First-principles data

SiMe3(OH) adsorbed on bare cubic TaN(100), distorted, adsorbed as the whole molecule, 0.65 per square nanometre / vdW-DF2 (remark: the thin slab distorts; the surface is metastable, as it has a lower form; at best metastable, as a reacted form is lower in r2SCAN+rVV10) / min. d(O–Ta), adsorbate O to surface Ta: 2.29 angstrom
an isolated pair of neutral P atoms, lowest electronic state found, spin-unrestricted / scalar-relativistic r²SCAN / ⟨S²⟩ value at R = 0.125 Å: 0.00 / ⟨S²⟩ value at R = 0.15 Å: 0.00 / ⟨S²⟩ value at R = 0.2 Å: 0.00 / ⟨S²⟩ value at R = 0.25 Å: 0.00 / ⟨S²⟩ value at R = 0.3 Å: 2.01 / ⟨S²⟩ value at R = 0.35 Å: 2.01
amorphous SiO2 with 4.1 F per nm², ligand transfer F* + AlCl(CH3)2 → Cl* + AlF(CH3)2, which hands Cl to a top Si atom (originally bonded to 3 O and 1 F), 1.45 nm² cell / ωB97M-V//r²SCAN+rVV10 with a CCSD(T) cluster correction (remark: r2SCAN+rVV10 missed its lab check on barriers; a higher saddle may lie on the way; one patch of a glass that a learned potential made) / reaction barrier with respect to the adsorbed reactant: 1.18 eV / energy of the transition state relative to the isolated reactants: 0.40 eV / effective barrier including desorption, defined as the largest rise from any state to a later state: 1.18 eV
vacuum-separated ZrO2 (001) slab containing 4 cation planes and constructed from the non-centrosymmetric orthorhombic structure (space group Pca2_1), c as polar axis, F⁻ bound to the positive polar surface and F on O sites of the negative one, areal density 1 per 27 Å² each / one-shot HSE06 on r²SCAN+rVV10 orbitals and geometries (remark: not checked against measurements; the k-mesh can miss a band edge) / EA (bulk band edge, positive polar face): 1.91 eV / EA (bulk band edge, negative polar face): 3.04 eV
thermal (plasma-free) ALD of Ru on Ru(0001), Ru(dmbd)(CO)3 + N2H4 chemistry, doses: 10 Pa for 2 s then 100 Pa for 10 s, with 5 s purges, dmbd: 2,3-dimethylbutadiene / a mean-field microkinetic model on r²SCAN+rVV10//rev-vdW-DF2 (worse than guessing on published processes) (remark: this model missed its lab check; the model has no sink for the precursor's carbon, so any that stays limits growth; no growth of Ru, with solid C favoured; that may be false, as this functional puts deposition too far uphill) / net growth per cycle of ruthenium at a deposition temperature of 200 °C: 0.00 atoms/nm² / net growth per cycle of ruthenium at a deposition temperature of 300 °C: 0.00 atoms/nm²
gas-phase reaction Pt(PMe3)2 → Pt(PMe3) + PMe3 / CCSD(T)//PBE0-D3(BJ) (remark: not checked against measurements) / bond-breaking enthalpy at 298 K: 211.7 kJ/mol
wet-chemical Ge-H bond oxidation by aqueous H2O2 in a GeH(SiH3)2-H cluster representing SiGe, concerted oxidation with 3 additional explicit waters, etchant concentration 1 mol L⁻¹ / ωB97M-V/SMD//B3LYP-D4 (remark: this method missed its lab check; B3LYP-D4 and ωB97M-V disagree, so the saddle may be misplaced; probably too high, as this functional overestimates saddles with a long O-O bond; ωB97M-V's barriers for Ge and SiGe are far above those from measured etch rates) / gas-phase electronic energy term in the Gibbs free energy barrier ΔG‡ at 25 °C: 90.0 kJ/mol / continuum solvation component of the Gibbs free energy barrier at 25 °C: 33.8 kJ/mol / ZPE contribution to ΔG‡ at 25 °C: -7.2 kJ/mol / thermal enthalpy term ΔH‡_therm of the Gibbs energy of activation at 25 °C: 1.8 kJ/mol / contribution of the entropy of activation to ΔG‡ at 25 °C (−TΔS‡): 45.3 kJ/mol
gas-phase electron-impact dissociative ionization B(SiCl3)Cl2 + e⁻ → SiCl3⁺ + BCl2 + 2e⁻ / CCSD(T)//ωB97X-D3(BJ) (remark: not checked against measurements) / Eth (thermochemical, 0 K): 11.60 eV
diamond cubic Si (Fd-3m), interstitial Pt, charge +1, spin 1/2, about C2h symmetry, nucleus: Si with 4 Si at 2.32 to 2.36 Å, 2.32 Å from the atom with the most spin, mean of 2 alike / HSE06 (remark: probably depends on the cell's size) / atomic spin population (Voronoi partitioning): 0.007 electrons / d contribution to the site's PAW-sphere spin magnetisation: 0.002 electrons
low-density a-InGaZnO4 model with ρ = 5.53 g·cm⁻³, O atom (bonded to 2 Ga and 1 Zn; 2.84 Å from the defect) at interstitial H (charge -1; as H on metal; nearest metals Ga at 1.7 Å, Ga at 2.0 Å, Zn at 2.9 Å, Ga at 2.9 Å and Ga at 3.4 Å) / LAK on r²SCAN geometries (remark: such values missed their lab check; a learned potential made the glass; usually not the lowest form at this charge; includes a lasting rearrangement of the glass) / ¹⁷O C_Q: 5.40 MHz
wurtzite AlN (P63mc), C on N's site next to interstitial H, charge +1, spin 1/2, about Cs symmetry, nucleus: N with 4 Al at 1.84 to 1.92 Å, 3.18 Å from the atom with the most spin / DD-PBE0 on HSE06 geometries / isotropic hyperfine parameter A_iso of ¹⁴N: 2.86 MHz / ¹⁴N anisotropic hyperfine constant b (A∥ = a + 2b): 2.73 MHz / e²Qq/h (¹⁴N): 0.33 MHz / atomic spin population (Voronoi partitioning): 0.048 electrons
wurtzite GaN (P63mc), vacancy–boron complex (VGa–BGa), charge -3, atom: B with 4 N at 1.50 to 1.72 Å, part of the defect / HSE06 ΔSCF on r²SCAN geometries (remark: such values missed their lab check, which had only other elements) / ΔEB(B 1s) relative to B_Ga (q = 0): -1.49 eV
Cu(111) with adsorbed ZnCl / optB88-vdW//rev-vdW-DF2 (remark: the same calculation in rev-vdW-DF2 missed its lab check) / reaction energy of formation from solid zinc, gaseous HCl and gaseous H2: -1.33 eV
Al2O3 (R-3c), (0001) surface, corundum-type structure, 17.3 Å slab, relaxed in the 1×1 cell, cut between atomic planes 0.48 Å apart, with Al outermost on both sides, for the outermost Al atom / r2SCAN / outward displacement from the ideal bulk position: -0.70 angstrom / lateral displacement relative to the bulk-terminated position: 0.00 angstrom / Bader effective charge Q: 2.45 e / nearest Al–O separation: 1.688 angstrom
α-PbO2-type TiO2 with 1 Sc for Ti and 1 V for Ti in 8 formula units, lowest arrangement found, stress-free, space group P1 / HSE06 on r²SCAN+rVV10 geometries (remark: not checked against measurements; the α-PbO2-type cell's phonons weren't tested) / theoretical VBM–CBM gap: 3.59 eV
SiO2 on GaN(1-100), O atom (bonded to 2 Si at 1.60 to 1.61 Å with an angle of 147°; 5.7 Å into the amorphous SiO2 from the interface) in a stack / r²SCAN ΔSCF on HSE06 geometries (remark: atoms' shifts narrowly missed their lab check; one small model of the interface) / O 1s chemical shift from the average binding energy in the bulk-like region of the amorphous SiO2: -0.15 eV
ion-pair production in the gas phase (e + MoF3Cl3 → MoF3Cl2⁺ + Cl⁻ + e) / ωB97M-V//ωB97X-D3(BJ) (remark: not checked against measurements) / Eth (thermochemical, 0 K): 7.49 eV
α-MoSi2 (I4/mmm), Ge on Mo's site / r2SCAN (remark: not checked against measurements) / V_rel: 8.0 Å3 / slope of the defect formation energy versus biaxial strain in the (001) plane (tensile positive): -261 meV/% / dE_f/dε (uniaxial stress ∥ [100], tensile ε > 0): -99 meV/%
monoclinic P21/c Hf0.5Zr0.5O2 doped with 6.25% Sn on the cation sites, epitaxially strained to the (111) plane of the polar phase at 0% biaxial strain, in its own lowest-energy orientation, single Hf15Zr15Sn2O64 SQS / r²SCAN+rVV10 (remark: not checked against measurements; the monoclinic phase is strongly distorted) / smallest pseudocubic lattice constant: 5.066 angstrom / middle pseudocubic lattice parameter: 5.179 angstrom / longest pseudocubic lattice parameter: 5.400 angstrom
amorphous phase of GeSe2, reaction Se-Se + HF → Se-F + H-Se of one molecule with one Se-Se bond, at one 2.41 Å bond picked for a low transition state and for a low product, with the attacked Se bonded to 1 Ge and 1 Se, and the leaving Se to 1 Ge and 1 Se at an angle of 86° to the bond, before the molecule comes / r²SCAN+rVV10 (remark: a learned potential made the glass) / q_Bader(attacked Se): -0.24 e / Bader effective charge of the departing Se atom: -0.33 e
amorphous 4:2:3 indium-gallium-zinc oxide, In atom (bonded to 6 O at 2.05 to 2.48 Å), pristine structure from quench run 6 / r2SCAN (remark: such values missed their lab check, which had only other elements; a learned potential made the glass) / ¹¹⁵In nuclear quadrupole coupling constant (C_Q): -259 MHz / quadrupole asymmetry parameter η: 0.33
bare (110) face of tungsten, reaction HfCl4 → HfCl3* + Cl* at a full inhibitor layer of (dimethylamino)dimethyl(octyl)silane (bound by SiMe2(nOct)(NMe2) → SiC11H26N* + CH3*; 1.3 per nm²), less one molecule per cell,, 1.48 nm² surface unit cell, gas-phase pressure of 10 Pa / transition-state theory on r²SCAN+rVV10 (remark: not checked against measurements; with estimated vibrations) / lg(A/s⁻¹) for the forward reaction of the adsorbed reactant, T = 250 °C: 13.1 / log10 of the forward rate constant from the adsorbed state (s⁻¹) at 250 °C: 12.1
reaction of adsorbed MoOCl4 with adsorbed H to form adsorbed MoOCl3 and adsorbed HCl on the Si-terminated (110) facet of Mo3Si / optB88-vdW//rev-vdW-DF2 (remark: the same calculation in rev-vdW-DF2 missed its lab check; the saddle is only one stage's, and another may be higher; DFT didn't follow the whole path) / energy barrier measured from the isolated adsorbed reactants: 0.95 eV
amorphous SiBCN with 8% H (modelled as Si28B24N54C8H10), reaction B-N + HF → B-F + H-N of one molecule with one B-N bond, at one 1.45 Å bond picked for a low transition state and for a low product, with the attacked B bonded to 3 N, and the leaving N to 1 H and 2 B at angles of 104° and 118° to the bond / rev-vdW-DF2 on r²SCAN+rVV10 geometries (remark: barely checked against measurements; the glass is a bond-switching model; this glass's gap and easiest reactions may be those of defects; probably about 0.2 eV too low, to judge by coupled cluster on molecules; the highest of 2 saddles; the attacked bond doesn't fully break) / energy of the transition state with respect to the separated reactants (free molecule and glass): -0.49 eV / activation energy Ea from the lowest-energy pre-reaction state at the bond: 0.18 eV